1. α-cristobalite SiO2(101) with 4.9 single silanols per nm², reaction O-Co(C5H5)* + H2O → O-Co(OH)* + CpH (co-reactant's ligand exchange; following O-H* + CoCp2 → O-Co(C5H5)* + CpH; the grafted Co is bonded to one O and one OH of the surface), 1.63 nm² cell: r2SCAN+rVV10 (remark: this method missed its lab check on barriers; a spin crossing wasn't calculated; its electronic state is in doubt; the reference surface isn't in its lowest form; the reference surface relaxed to a lower form) activation barrier relative to the adsorbed state 1.16 eV, energetic span of the reaction path, desorption included (largest rise from any state to a later one) 1.82 eV
2. bare Cu(111), reaction AlEt3 → AlEt2* + Et* (AlEt3 = triethylaluminium), 0.88 nm² cell: r2SCAN+rVV10 (remark: this method missed its lab check on barriers; crowded by its periodic images) activation energy from the adsorbed state 0.14 eV, transition-state level, with the zero of energy at the separated reactants -1.30 eV
3. otherwise hydrogen-terminated Si(001) 2x1 surface, reaction SiCl3* + H* → SiCl2* + HCl(g) (elimination from an adsorbed fragment; the group's Cl leaves with the other site's H, and its Si atom bonds to that site) at the two atoms of one dimer (Si-SiCl3 and Si-H), 2.36 nm² slab cell: HSE06-D3(BJ)//r2SCAN+rVV10 (remark: not checked against measurements) activation energy E<sub>a</sub> 2.97 eV, E<sub>b</sub>,rev referenced to the adsorbed products 0.87 eV
4. otherwise clean Si(001)-(2×1) with a Ge top layer, reaction Cl* + H* → HCl(g) (recombinative desorption) at neighbouring atoms of two dimers in one row (Ge-Cl and Ge-H), 2.36 nm² slab cell: r2SCAN+rVV10 (remark: this method missed its lab check on barriers) activation energy E<sub>a</sub> 1.31 eV, E<sub>b</sub>,rev referenced to the adsorbed products 0.00 eV, energetic span of the reaction path, desorption included (largest rise from any state to a later one) 1.76 eV
5. Ge(111), with one H on each top Ge atom, etch step (*Ge)3GeH + HF(g) + HF(g) → (*Ge)3GeF + HF(g) + H2(g) (HF replacing H, with a second HF as the proton's relay), 1.25 nm² cell: RPBE//r2SCAN+rVV10 (remark: r2SCAN+rVV10 missed its lab check on barriers) activation barrier relative to the adsorbed reactants 1.27 eV, transition-state energy minus the sum of the isolated reactant energies 1.16 eV, reverse activation barrier with respect to the adsorbed final state 1.70 eV
6. amorphous InGaZnO<sub>4</sub> with 6.9 OH/nm², reaction O-H* + O-AlMeCl* → (O)2AlCl* + CH4 (later ligand exchange; following O-H* + AlMe2Cl → O-AlMeCl* + CH4; the grafted Al is bonded to one O and one OH of the surface), 1.16 nm² slab cell: rev-vdW-DF2//r2SCAN+rVV10 (remark: r2SCAN+rVV10 missed its lab check on barriers; one patch of a glass that a learned potential made) activation energy E<sub>a</sub> 1.25 eV, E<sub>b</sub>,rev referenced to the adsorbed products 0.92 eV
7. Nb(110) with 3.3 F per nm² on its terrace, etch step *NbF4 + *F → NbF5(g) (the Nb is an adatom, and takes F from the terrace), 1.23 nm² cell: rev-vdW-DF2//r2SCAN+rVV10 (remark: not checked against measurements; no saddle was found) energy barrier 3.38 eV
8. hydroxylated α-Al2O3(0001), with 15.3 bridging OH per nm², etch step *Al + *OH + HF(g) → *Al-F + H2O(g) (HF turning OH into H2O), 1.37 nm² cell: HSE06-D3(BJ)//r2SCAN+rVV10 (remark: not checked against measurements; a lower path may exist) activation barrier relative to the adsorbed state 1.95 eV, relative energy of the transition state, with the separated reactants as zero 1.06 eV, reverse barrier height referenced to the adsorbed products 2.22 eV
9. β-Si<sub>3</sub>N<sub>4</sub>(0001) surface with 6.0 NH<sub>2</sub> and 6.0 NH groups per nm², etch step (*N)2(*NH)SiF + FNO(g) → (*N)2SiF2 + *NH(NO) (FNO breaking the Si-N back bond (to *NH)), lateral cell area of 1.50 nm²: HSE06-D3(BJ)//r2SCAN+rVV10 with a ωB97M-V cluster correction (remark: r2SCAN+rVV10 missed its lab check on barriers; a lower path may exist) activation barrier relative to the adsorbed state 1.35 eV, relative energy of the transition state, with the separated reactants as zero 1.23 eV, backward reaction barrier 0.42 eV, effective barrier, defined as the largest rise from any state to a later state 1.61 eV
10. Cu<sub>2</sub>O(100) with 5.6 bridging OH per 100 Å² (model for the native oxide on copper), reaction O-H* + MoO2Br2 → O-MoOBr2(OH)*, lateral cell area: 1.43 nm²: rev-vdW-DF2//r2SCAN+rVV10 (remark: r2SCAN+rVV10 missed its lab check on barriers; an electron probably moves on adsorption; its electronic state is in doubt) activation energy from the adsorbed state 1.05 eV
11. AlN(0001)-(2×2):H with N adatoms, reaction Al(CH3)3(g) + H* → Al(CH3)2* + CH4(g) (exchange with a surface group; the molecule's C atom bonds to the surface group's H atom, and the rest of the molecule stays on the surface) at a surface N adatom, 1.00 nm² slab cell: ωB97M-V//r2SCAN+rVV10 (remark: not checked against measurements) reaction barrier starting from an intermediate, E<sub>act</sub> 1.67 eV, ΔE‡ measured from the infinitely separated reactants -0.36 eV, barrier for the back reaction out of an intermediate 2.30 eV
12. clean Mo(110), reaction Hf(OtBu)4 → C16H35HfO4* + H* (by C-H scission; Hf(OtBu)4 = tetrakis(tert-butoxo)hafnium), lateral cell area: 1.54 nm²: rev-vdW-DF2//r2SCAN+rVV10 (remark: r2SCAN+rVV10 missed its lab check on barriers) activation energy from the adsorbed state 0.74 eV, transition-state level, with the zero of energy at the separated reactants -1.87 eV
13. Al(111) with a terrace Cl density of 5.4 per nm², etch step *AlCl + *Cl → AlCl2(g) (the Al is an adatom, and takes Cl from the terrace), lateral cell area of 1.10 nm²: RPBE//r2SCAN+rVV10 (remark: not checked against measurements; another form of the site takes a further ligand with no barrier; the saddle may be that of another motion) energy barrier -0.01 eV, reverse barrier height referenced to the adsorbed products 0.45 eV
14. amorphous RuO<sub>2</sub> film on Ru(0001) bearing 3.8 OH/nm² (model of the native oxide on Ru), reaction OH* + Hacac → acac* + H2O (Hacac = acetylacetone (enol)), lateral cell area: 1.57 nm²: RPBE//r2SCAN+rVV10 (remark: r2SCAN+rVV10 missed its lab check on barriers; an unconfirmed saddle; its electronic state is in doubt; one patch of a glass that a learned potential made) activation energy from the adsorbed state 0.40 eV, transition-state level, with the zero of energy at the separated reactants 1.06 eV
15. amorphous HfO<sub>2</sub> with 6.7 OH/nm², reaction O-H* + Hf(OtBu)4 → O-Hf(OtBu)3* + tBuOH (Hf(OtBu)4 = tetrakis(tert-butoxo)hafnium) at a full inhibitor layer of ethanol (bound by EtOH + OH* → C2H5O* + H2O; 5.9 per nm²), lateral cell area: 1.19 nm²: r2SCAN+rVV10 (remark: not checked against measurements; a lower path may exist; crowded by its periodic images; from a constrained structure, not a true saddle; one patch of a glass that a learned potential made) activation energy from the adsorbed state 5.43 eV
16. otherwise H-covered 4H-SiC(000-1) with bilayer steps, reaction F* + H* → HF(g) (recombinative desorption) at an atom of a step's edge and a top atom bonded to it (Si-F and C-H), 2.62 nm² cell: RPBE//r2SCAN+rVV10 (remark: r2SCAN+rVV10 missed its lab check on barriers; the saddle may be that of another motion) activation energy E<sub>a</sub> 3.59 eV, E<sub>b</sub>,rev referenced to the adsorbed products -0.01 eV, energetic span of the reaction path, desorption included (largest rise from any state to a later one) 3.74 eV